Calculated properties

Q: What does PBEsol+D3 give for the (100) surface of Zn5S4Te (I-4) (8.7 Å film)?
A: The ionization potential is 5.32 eV.

Task: estimate the DFT-LDA result for an ultrathin sheet of VNICl3 (P-1) (N = 2 layers).
Answer: ionization potential 6.69 eV